Calculated properties

Calculations on PtMnS<sub>4</sub> (P2/m) with rev-vdW-DF2 (remark: doubtful: it relaxed to a cell whose proportions differ from the given one's by over 8%) yield a bulk modulus B of 46 GPa.